Formula & Symmetry & Theory & Result \\
\hline
ordered InSe₀.₇₅S₀.₂₅ & Pmn2₁, #31 & r2SCAN+rVV10 & minimum indium–sulfur bond distance d_min 2.47 Å; minimum indium–selenium bond distance d_min 2.58 Å \\
VMo2C2 & R-3m & DFT (r2SCAN) & minimum molybdenum–carbon bond distance d_min 2.09 Å; minimum vanadium–carbon bond distance d_min 2.10 Å \\
Ra₂TeF₂ & I4/mmm, #139 & r2SCAN+rVV10 & minimum radium–fluorine bond distance d_min 2.72 Å; minimum radium–tellurium bond distance d_min 3.76 Å \\
CaYCuS₃ & Pnma, #62 & DFT (r2SCAN) & minimum copper–sulfur bond distance d_min 2.30 Å; minimum yttrium–sulfur bond distance d_min 2.70 Å; minimum calcium–sulfur bond distance d_min 2.88 Å \\
Cs2GeTe3O12 & R-3m & DFT (r2SCAN) & minimum tellurium–oxygen bond distance d_min 1.88 Å; minimum germanium–oxygen bond distance d_min 1.89 Å; minimum cesium–oxygen bond distance d_min 3.06 Å \\
CsHg2Br & P21/m & r2SCAN+rVV10 & closest Hg–Hg contact distance 3.18 Å; minimum mercury–bromine bond distance d_min 3.41 Å; minimum cesium–bromine bond distance d_min 3.49 Å \\
LaRhAs & P63/mmc & DFT (r2SCAN) & minimum rhodium–arsenic bond distance d_min 2.47 Å; minimum lanthanum–rhodium bond distance d_min 3.20 Å; minimum lanthanum–arsenic bond distance d_min 3.21 Å \\
Ti₂Fe₂Ir₂ZnAl & P4̄m2, #115 & DFT (r2SCAN) & minimum iridium–aluminum bond distance d_min 2.57 Å; minimum titanium–iridium bond distance d_min 2.57 Å; minimum iron–zinc bond distance d_min 2.59 Å; minimum titanium–iron bond distance d_min 2.59 Å \\